Calculated properties

Within DFT (r2SCAN), a Ga atom (with a share of the trapped electrons; neighbours O at 1.84, 2.00 and 2.08 Å; nearest metal Zn at 2.75 Å; 1.44 Å from the defect) at an O vacancy (charge 0; the missing O was bonded to 1 Ga and 2 Zn; nearest metals Ga at 1.4 Å, Zn at 1.6 Å, Zn at 2.4 Å, Zn at 3.2 Å and In at 3.5 Å) in amorphous InGaZnO4 of low density (5.24 g/cm³) (remark: such values missed their lab check; a learned potential made the glass) is found to have a quadrupole coupling C_Q of ⁷¹Ga of -29.5 MHz and a field-gradient asymmetry η of 0.69.